Mg3Y3AgZn2 (space group P-62m) by HSE06 (remark: doubtful: it includes the strain energy of another functional's geometry) → E_form -0.32 eV per atom
rhombohedral ordered Zr₁.₅Ti₀.₅V₃Ir (space group R3m) by PET-MAD-S 1.6 (machine-learned potential) → E_form -0.39 eV per atom
hexagonal ordered HfSb₀.₂₅As₀.₅P₀.₂₅ (space group P6̄m2), Ag(Sb) center, 1 in 4 by OFR2 (remark: doubtful: it includes the strain energy of another functional's geometry) → energy of substitution 2.12 eV
rhombohedral NiCo₂Fe₅ (space group R3m) by r²SCAN+rVV10 → electronic density of states near the Fermi level (within about 0.4 eV) 0.680 states/eV per atom, DOS spin polarization near EF -58.16 %, maximum local spin moment 3.010 Bohr magnetons
WB2 (space group R-3m), (11-20) surface, 4.5 Å film by HSE06 → electron work function 5.10 eV
tetragonal Al₅CuCo₄ (space group P4/mmm), Sn(Al) center (site 1 of 3), 4% Sn by BEEF-vdW → electronic density of states near the Fermi level (within about 0.4 eV) 0.478 states/eV per atom
tetragonal Ga₃NiCo₂ (space group P4/mmm) by r2SCAN → atomic volume 11.7 Å³ per atom
monoclinic WNb₆CN₆ (space group Cm), O(N) center (site 3 of 6), 1 in 12 by HSE06 → energy of substitution -0.91 eV